Calculated properties

B2 AlRu, cadmium substitutional on aluminum, 1 of 16 replaced / GGA-PBEsol / DOS within ~0.4 eV of EF 0.768 states/eV per atom
orthorhombic NiPtSi₂ (space group Pmn2₁), (100)-oriented surface, 5.2 Å thick film / GGA-PBEsol / DOS within ~0.2 eV of EF 0.468 states/eV per atom
tetragonal Bi₂ZnO₆ (space group P4₂/mnm), (001)-oriented surface, 19.9 Å thick film / WC / work function 6.67 eV
orthorhombic WSeTe (space group Imm2), two-dimensional crystal, 2-layer / DFT-LDA / ionization potential (IP) 5.06 eV